formula  case  theory  remark  result
low quartz (silicon(IV) oxide)  As_Si–As_Si center, charge +1, spin 1/2, about C1 symmetry, nucleus: As with 4 O at 1.68 Å, part of the defect, 3.15 Å from the atom with the most spin  DD-PBE0 on HSE06 geometries  this charge is never the stable one  C_Q(⁷⁵As) -37.1 MHz; N↑ − N↓ in the atom's Voronoi cell -0.001 electrons
perovskite SrTiO₃:Ba (1 Ba_Sr per 4 f.u.)  (110) film at -2% biaxial strain, space group Pmm2  r2SCAN+rVV10  not checked against measurements; for one orientation of the dopants; its symmetry isn't settled  average length of the bonds to barium 2.771 Å; shortest Ba bond length 2.720 Å; ECoN(Ba) 11.9; maximum deviation of barium from its ideal crystallographic position 0.05 Å; average length of the bonds to strontium 2.736 Å; shortest Sr bond length 2.674 Å
the gas-phase ion-pair formation e⁻ + RhH(PF3)4 → Rh(PF3)4⁺ + H⁻ + e⁻  -  r2SCAN-D4//ωB97X-D3(BJ)  not checked against measurements  0 K thermochemical threshold energy 9.38 eV
α-elemental tantalum  -  r2SCAN (VASP)  not checked against measurements  combined area of the spin-up and spin-down Fermi surfaces 70.6 Å⁻²; Fermi velocity averaged over the Fermi surface 6.93 ×10⁵ m/s; N(E_F) 1.22 states/(eV atom)